NbS<sub>2</sub> (niobium(IV) sulfide) in R-3m (-1% (0001) biaxial strain) was studied in HSE06+D3(BJ), where its electronic density of states near the Fermi level (within about 0.2 eV) equals 0.423 states/eV per atom, its mean carrier speed at the Fermi energy equals 6.000 10⁵ m/s, its strain energy per atom equals 2.547 meV per atom and its average in-plane stress (tensile positive) equals -2.278 GPa.
Ti<sub>2</sub>InN in R3m was studied in DFT-LDA, where its electronic density of states near the Fermi level (within about 0.2 eV) equals 0.584 states/eV per atom and its mean carrier speed at the Fermi energy equals 2.560 10⁵ m/s.
Zr<sub>2</sub>S in P6<sub>3</sub>/mmc was studied in r2SCAN+SOC, where its electronic density of states near the Fermi level (within about 0.2 eV) equals 0.390 states/eV per atom.
Within HLE17, TiCoSi in P-62m (remark: doubtful: the average over energy may be far from the value at the Fermi level itself, and can even change the other way) is found to have an electronic density of states near the Fermi level (within about 0.2 eV) of 0.781 states/eV per atom.
Within BLYP, Ti<sub>2</sub>RhZn in Fm-3m (constrained to the Sc<sub>2</sub>RhZn lattice) is found to have an electronic density of states near the Fermi level (within about 0.2 eV) of 1.417 states/eV per atom and a mean carrier speed at the Fermi energy of 2.017 10⁵ m/s.
Ga3AlNAs3 in Pmm2 was studied in HSE06 hybrid DFT, where its electronic density of states near the Fermi level (within about 0.2 eV) equals 0.014 states/eV per atom.
Within HSE12s, Zr<sub>2</sub>SnN in R3m is found to have an electronic density of states near the Fermi level (within about 0.2 eV) of 0.320 states/eV per atom and a mean carrier speed at the Fermi energy of 7.420 10⁵ m/s.
Within DFT (PBEsol), Zr<sub>2</sub>InAs in R3m is found to have an electronic density of states near the Fermi level (within about 0.2 eV) of 0.521 states/eV per atom and a mean carrier speed at the Fermi energy of 3.706 10⁵ m/s.